According to HSE06@PBE, RbCa4AsO3 (P-6m2) (-1.6% uniaxial strain along [0001]) has a theoretical band gap E_g of 2.1 eV.